free pair of neutral carbon and vanadium atoms, lowest-energy state found, zero impact parameter, as a function of c.m. collision energy; scalar-relativistic MP2 (remark: not checked against measurements); classical turning point at 1 eV: 1.188 Å; classical turning point at 3 eV: 1.144 Å; classical turning point at 10 eV: 1.042 Å; classical turning point at 30 eV: 0.897 Å; classical turning point at 100 eV: 0.704 Å; classical turning point at 300 eV: 0.522 Å
free pair of neutral sodium and lead atoms, lowest-energy state found, zero impact parameter, as a function of c.m. collision energy; scalar-relativistic Hartree-Fock (remark: not checked against measurements); classical turning point at 300 eV: 0.794 Å; classical turning point at 1000 eV: 0.554 Å; classical turning point at 3000 eV: 0.3812 Å
free pair of neutral helium and neon atoms, lowest-energy state found, zero impact parameter, as a function of c.m. collision energy; scalar-relativistic Hartree-Fock (remark: the same calculation in r2SCAN missed its lab check on noble gases' repulsion below 80 eV); classical turning point at 1 eV: 1.561 Å; classical turning point at 3 eV: 1.305 Å; classical turning point at 10 eV: 1.019 Å; classical turning point at 30 eV: 0.729 Å; classical turning point at 100 eV: 0.4134 Å; classical turning point at 300 eV: 0.2605 Å
free pair of neutral germanium and niobium atoms, lowest-energy state found, zero impact parameter, as a function of c.m. collision energy; scalar-relativistic PBE0 (remark: not checked against measurements); classical turning point at 1000 eV: 0.615 Å; classical turning point at 3000 eV: 0.4383 Å
an isolated pair of neutral Ta and W atoms, lowest electronic state found, head-on collision, by centre-of-mass energy; scalar-relativistic Hartree-Fock (remark: not checked against measurements; lacks spin-orbit coupling, which matters here); classical turning point at 3 eV: 1.935 Å; classical turning point at 10 eV: 1.669 Å; classical turning point at 30 eV: 1.438 Å; classical turning point at 100 eV: 1.194 Å
free pair of neutral aluminum and copper atoms, lowest-energy state found, zero impact parameter, as a function of c.m. collision energy; scalar-relativistic Hartree-Fock (remark: not checked against measurements); classical turning point at 1 eV: 1.937 Å; classical turning point at 3 eV: 1.704 Å; classical turning point at 10 eV: 1.404 Å; classical turning point at 30 eV: 1.134 Å; classical turning point at 100 eV: 0.881 Å; classical turning point at 300 eV: 0.671 Å
free pair of neutral potassium and iron atoms, lowest-energy state found, zero impact parameter, as a function of c.m. collision energy; scalar-relativistic Hartree-Fock (remark: not checked against measurements); classical turning point at 3 eV: 2.193 Å; classical turning point at 10 eV: 1.617 Å; classical turning point at 30 eV: 1.260 Å; classical turning point at 100 eV: 0.926 Å; classical turning point at 300 eV: 0.697 Å; classical turning point at 1000 eV: 0.4925 Å
free pair of neutral scandium and hafnium atoms, lowest-energy state found, zero impact parameter, as a function of c.m. collision energy; scalar-relativistic r2SCAN (remark: not checked against measurements); classical turning point at 300 eV: 0.835 Å; classical turning point at 1000 eV: 0.610 Å; classical turning point at 3000 eV: 0.436 Å
free pair of neutral iodine and barium atoms, lowest-energy state found, zero impact parameter, as a function of c.m. collision energy; scalar-relativistic Hartree-Fock (remark: not checked against measurements); classical turning point at 1 eV: 2.389 Å; classical turning point at 3 eV: 2.280 Å; classical turning point at 10 eV: 2.052 Å; classical turning point at 30 eV: 1.754 Å; classical turning point at 100 eV: 1.369 Å; classical turning point at 300 eV: 1.046 Å
free pair of neutral aluminum and ruthenium atoms, lowest-energy state found, zero impact parameter, as a function of c.m. collision energy; scalar-relativistic Hartree-Fock (remark: not checked against measurements); classical turning point at 1000 eV: 0.515 Å; classical turning point at 3000 eV: 0.3452 Å
free pair of neutral chlorine and palladium atoms, lowest-energy state found, zero impact parameter, as a function of c.m. collision energy; scalar-relativistic PBE0 (remark: not checked against measurements); classical turning point at 1 eV: 1.709 Å; classical turning point at 3 eV: 1.633 Å; classical turning point at 10 eV: 1.473 Å; classical turning point at 30 eV: 1.265 Å; classical turning point at 100 eV: 1.011 Å; classical turning point at 300 eV: 0.795 Å
free pair of neutral fluorine and titanium atoms, lowest-energy state found, zero impact parameter, as a function of c.m. collision energy; scalar-relativistic PBE0 (remark: not checked against measurements); classical turning point at 1000 eV: 0.3796 Å; classical turning point at 3000 eV: 0.2337 Å
an isolated pair of neutral Ar and Pd atoms, lowest electronic state found, head-on collision, by centre-of-mass energy; scalar-relativistic CCSD(T) (remark: not checked against measurements); classical turning point at 1 eV: 1.979 Å; classical turning point at 3 eV: 1.794 Å; classical turning point at 10 eV: 1.554 Å; classical turning point at 30 eV: 1.307 Å; classical turning point at 100 eV: 1.029 Å; classical turning point at 300 eV: 0.804 Å
free pair of neutral magnesium and germanium atoms, lowest-energy state found, zero impact parameter, as a function of c.m. collision energy; scalar-relativistic PBE0 (remark: not checked against measurements); classical turning point at 1000 eV: 0.4555 Å; classical turning point at 3000 eV: 0.3017 Å
free pair of neutral cobalt and tin atoms, lowest-energy state found, zero impact parameter, as a function of c.m. collision energy; scalar-relativistic LDA (remark: not checked against measurements); classical turning point at 1000 eV: 0.615 Å; classical turning point at 3000 eV: 0.4428 Å
free pair of neutral copper and cadmium atoms, lowest-energy state found, zero impact parameter, as a function of c.m. collision energy; scalar-relativistic Hartree-Fock (remark: not checked against measurements); classical turning point at 1000 eV: 0.618 Å; classical turning point at 3000 eV: 0.447 Å
free pair of neutral lithium and bromine atoms, lowest-energy state found, zero impact parameter, as a function of c.m. collision energy; scalar-relativistic MP2 (remark: not checked against measurements; less sure, as one determinant describes the pair poorly); classical turning point at 3000 eV: 0.1678 Å
an isolated pair of neutral Cr and Ni atoms, lowest electronic state found, head-on collision, by centre-of-mass energy; scalar-relativistic PBE0 (remark: not checked against measurements); classical turning point at 1 eV: 1.735 Å; classical turning point at 3 eV: 1.576 Å; classical turning point at 10 eV: 1.360 Å; classical turning point at 30 eV: 1.148 Å; classical turning point at 100 eV: 0.915 Å; classical turning point at 300 eV: 0.707 Å
free pair of neutral vanadium and lutetium atoms, lowest-energy state found, zero impact parameter, as a function of c.m. collision energy; scalar-relativistic LDA (remark: not checked against measurements); classical turning point at 1 eV: 1.691 Å; classical turning point at 3 eV: 1.606 Å; classical turning point at 10 eV: 1.454 Å; classical turning point at 30 eV: 1.270 Å; classical turning point at 100 eV: 1.034 Å; classical turning point at 300 eV: 0.827 Å
free pair of neutral fluorine and silicon atoms, lowest-energy state found, zero impact parameter, as a function of c.m. collision energy; scalar-relativistic PBE0 (remark: not checked against measurements); classical turning point at 1 eV: 1.183 Å; classical turning point at 3 eV: 1.148 Å; classical turning point at 10 eV: 1.063 Å; classical turning point at 30 eV: 0.934 Å; classical turning point at 100 eV: 0.749 Å; classical turning point at 300 eV: 0.521 Å
free pair of neutral magnesium and lead atoms, lowest-energy state found, zero impact parameter, as a function of c.m. collision energy; scalar-relativistic LDA (remark: not checked against measurements; lacks spin-orbit coupling, which matters here); classical turning point at 1 eV: 2.051 Å; classical turning point at 3 eV: 1.896 Å; classical turning point at 10 eV: 1.633 Å; classical turning point at 30 eV: 1.349 Å; classical turning point at 100 eV: 1.055 Å
an isolated pair of neutral Cd and Ta atoms, lowest electronic state found, head-on collision, by centre-of-mass energy; scalar-relativistic ωB97M-V (remark: not checked against measurements; lacks spin-orbit coupling, which matters here); classical turning point at 1 eV: 2.357 Å; classical turning point at 3 eV: 2.123 Å; classical turning point at 10 eV: 1.810 Å; classical turning point at 30 eV: 1.516 Å; classical turning point at 100 eV: 1.216 Å
free pair of neutral helium and tungsten atoms, lowest-energy state found, zero impact parameter, as a function of c.m. collision energy; scalar-relativistic MP2 (remark: not checked against measurements; lacks spin-orbit coupling, which matters here); classical turning point at 1 eV: 1.817 Å; classical turning point at 3 eV: 1.460 Å; classical turning point at 10 eV: 1.161 Å; classical turning point at 30 eV: 0.918 Å; classical turning point at 100 eV: 0.664 Å
free pair of neutral tin and platinum atoms, lowest-energy state found, zero impact parameter, as a function of c.m. collision energy; scalar-relativistic LDA (remark: not checked against measurements); classical turning point at 1000 eV: 0.756 Å; classical turning point at 3000 eV: 0.557 Å